DFT results

When Sn5Pb3O12 in P1 is calculated with r2SCAN meta-GGA, the formation energy is -1.32 eV atom⁻¹.